Task: estimate the rev-vdW-DF2 result for a Sb_{Pt} center (next to 6 S) in a sheet of Pt₃SeS₅ (1 out of 9) (remark: doubtful).
Answer: electron affinity 4.71 eV

Q: What does HISS give for the (010) surface of BaVSn2F8 (P-1) (11.0 Å film)?
A: The electron affinity is 2.01 eV.